First-principles data

crystal; space group; system; method; remark; result
Ta(CH3)3Cl(ads) → Ta(CH3)3(ads) + Cl(ads) on Si-terminated TaSi2(10-12); -; -; harmonic transition-state theory on RPBE//rev-vdW-DF2; -; "log10 of the rate constant of the forward reaction in s⁻¹ at 200 °C 4.4; log10 of the rate constant of the forward reaction in s⁻¹ at 300 °C 5.7; log10 of the rate constant of the forward reaction in s⁻¹ at 400 °C 6.5"
La4Sb3; I-43d; r2SCAN structure; LAK; without dispersion, so weakly bound layers or chains may lie too far apart; "G/A (ballistic) across (001) 0.299 ×10¹⁵ S/m²; G/A (ballistic) across (110) 0.288 ×10¹⁵ S/m²; G/A (ballistic) across (111) 0.291 ×10¹⁵ S/m²"